First-principles data

We ran HSE06 on Pd$_\text{Al}$ in monoclinic ordered Sc$_{0.125}$Al$_{0.875}$N (Cm, #8) (ordered compound, not a random alloy, Wyckoff site 2a, 4 × N at d$_{avg}$ = 1.91 Å) (remark: less sure for a partly filled d or f shell; the host's gap may be too narrow) and found that its (-1/-2) CTL above the VBM is 3.17 eV, its (-1/-2) CTL below the CBM is 2.17 eV, its (-2/-3) CTL above the VBM is 4.17 eV and its (-2/-3) CTL below the CBM is 1.17 eV.
We ran G₀W₀@r2SCAN + r2SCAN relaxation energies on Re$_\text{Al}$ in Y$_3$Al$_5$O$_{12}$ garnet (substitutional site 16a, coordination number 6 with O ligands, mean bond length at the site 1.92 Å) (remark: spin-orbit coupling matters here, and is left out; less sure for a partly filled d or f shell; a charge may not be stable; the host's gap may be too narrow; not converged with the cell's size; not checked against measurements) and found that its (-1/-2) CTL above the VBM is 6.23 eV.
We ran DD-RSH-CAM on Ta$_\text{In}$ in tetragonal ordered In$_{0.5}$Al$_{0.5}$P (P$\bar{4}$m2, #115) (remark: spin-orbit coupling matters here, and is left out; less sure for a partly filled d or f shell) and found that its (+2/+1) CTL above the VBM is 0.48 eV, its (+2/+1) CTL below the CBM is 1.90 eV, its (+1/0) CTL above the VBM is 1.21 eV and its (+1/0) CTL below the CBM is 1.16 eV.
When Si$_\text{Zn}$ in cubic ordered ZnSe$_{0.25}$S$_{0.75}$ (P$\bar{4}$3m, #215) (ordered phase of the alloy) is calculated with DD-RSH-CAM (remark: a charge may not be stable), the (0/-1) CTL above the VBM is 3.68 eV and the (0/-1) CTL below the CBM is 0.03 eV.
We ran r2SCAN+rVV10 with HSE06 band edges on Cu$_\text{Hf}$ in 1T-HfS$_2$ (remark: less sure for a partly filled d or f shell; a charge may not be stable; this method missed its lab check) and found that its (+1/0) CTL above the VBM is 0.07 eV, its (+1/0) CTL below the CBM is 1.79 eV, its (0/-1) CTL above the VBM is 0.30 eV and its (0/-1) CTL below the CBM is 1.56 eV.
When Mn interstitial in hydrogenated amorphous silicon nitride (a-SiN:H, 20 at.% H) (average of the lowest-energy sites of the cells) is calculated with HSE06 on r2SCAN geometries (remark: not checked against measurements; the glass is a bond-switching model; the guest binds to a flaw of the glass in some cells), the (+2/0) CTL above the VBM is 2.20 eV.
When Cd on Sb's site in BiSbTe3 (P2/m) (an ordered alloy) is calculated with HSE06 + a hydrogenic model with r2SCAN's band mass (remark: an unsure finite-size correction; spin-orbit coupling matters here, and is left out; this method missed its lab check), the (0/-1) CTL above the VBM is 0.00 eV and the (0/-1) CTL below the CBM is 0.63 eV.
We ran r2SCAN on Zn on Si's site next to interstitial O in diamond cubic Si (Fd-3m) (net spin 0 μB at charge 0 and 1 μB at charge -1, in a metastable form at charge 0) (remark: this method missed its lab check) and found that its (0/-1) CTL above the VBM is 0.44 eV and its (0/-1) CTL below the CBM is 0.33 eV.